First-principles data

With Boltzmann transport with scattering in proportion to the density of states (r2SCAN's bands fitted to HSE06's, with spin-orbit coupling), we obtain for CdZnSb₄ (space group P2₁2₁2₁, #19) (temperature: 600, bands: hse06, doping: 19) a thermoelectric power for 10¹⁹ electrons/cm³ at 600 K in the DOS scattering model of -216 uV/K and a S (p = 10¹⁹ cm⁻³, T = 600 K, 1/τ ∝ DOS) of 297 uV/K.